Calculated properties

crystal  system  functional  remark  Ta 4f7/2 binding energy shift relative to the substrate peak [eV]
bare cubic TaN(100), distorted  surface Ta atom (bonded to 5 N, and to O of the adsorbate; 0.6 Å below the adsorbate-free surface's top heavy atom) beside reacted acetic acid (split into C2H3O (on Ta) and OH (on Ta)), coverage 0.65 per nm²  RPBE ΔSCF on r2SCAN+rVV10 geometries  its lab check passed, but had no case like this; the thin slab distorts; the surface is metastable, as it has a lower form; the slab is probably too thin, so it may be 0.4 eV off; other products may be lower  -0.17